First-principles data

When a V_O-H_i pair in wurtzite BeO in P63mc (charge state +1, C_3v symmetry) is calculated with RPBE at r2SCAN's lattice (remark: the H fills the vacancy), the interatomic distance d_H–Be from the defect H, averaged over 3 adjacent Be atoms is 1.763 angstrom.